Calculated properties

amorphous Al₂O₃ film on amorphous InGaZn₄O₇, O vacancy (charge 0; 0.1 Å into the amorphous Al2O3 from the interface; nearest its centre are Zn at 1.2 Å, Al at 1.9 Å and Al at 2.3 Å) in a stack; PBEsol on HSE06 geometries (remark: atoms' shifts narrowly missed their lab check; one small model of the interface; includes a wider rearrangement of the stack); initial-state contribution to the defect-induced Zn 2p binding-energy shift of an atom 1.2 Å from the defect's center: 0.87 eV; initial-state contribution to the defect-induced Al 2p binding-energy shift of an atom 1.9 Å from the defect's center: 0.28 eV; initial-state contribution to the defect-induced Al 2p binding-energy shift of an atom 2.3 Å from the defect's center: -0.11 eV; initial-state contribution to the defect-induced Zn 2p binding-energy shift of an atom 2.3 Å from the defect's center: 0.54 eV; initial-state contribution to the defect-induced O 1s binding-energy shift of an atom 2.4 Å from the defect's center: -0.28 eV; initial-state contribution to the defect-induced O 1s binding-energy shift of an atom 2.5 Å from the defect's center: 0.19 eV
amorphous Al₂O₃ film on amorphous InGaZnO₄, Ga vacancy with added 2 H (charge -1; 2.3 Å into the amorphous InGaZnO4 from the interface; nearest its centre are Zn at 1.1 Å, O at 2.0 Å and O at 2.0 Å) in a stack; PBEsol on HSE06 geometries (remark: atoms' shifts narrowly missed their lab check; one small model of the interface; includes a wider rearrangement of the stack; an unsure alignment; the passivant doesn't stay bonded at the defect); initial-state contribution to the defect-induced Zn 2p binding-energy shift of an atom 1.1 Å from the defect's center: 0.13 eV; defect-induced ΔE_B(O 1s) (initial state, one atom 2.0 Å from the defect center, lower of 2 distinct values there): -0.59 eV; initial-state ΔBE(O 1s) due to the defect (single atom, higher ΔBE of 2 site types 2.0 Å from defect center): 0.42 eV; initial-state contribution to the defect-induced O 1s binding-energy shift of an atom 2.1 Å from the defect's center: 1.24 eV; initial-state contribution to the defect-induced Ga 2p binding-energy shift of an atom 2.6 Å from the defect's center: 0.36 eV; initial-state contribution to the defect-induced O 1s binding-energy shift of an atom 2.6 Å from the defect's center: 0.90 eV